Computed values

Formula & Case & Theory & Remark & Relaxed depth of the Ar that stays (below the host's highest atom, negative above it) [Å] & Distance from the Ar that stays to the nearest Br atom (after relaxing) [Å] & Number of the slab's bonds left broken (between the atoms that remain, after relaxing) \\
\hline
Si(100)-(2×1), with one Br on each dimer atom & one impact of a neutral 15 eV Ar atom, incident along the normal, aimed at a point 0.1 Å from the middle of the widest gap between the top atoms, on a line that passes 1.90 Å from Si 1.2 Å below the top and 0.15 Å from Si 2.5 Å below the top, slab at 0 K & r²SCAN molecular dynamics & not checked against measurements; a longer run might end differently; one trajectory, not a mean & -4.8 & 3.83 & 0.00 \\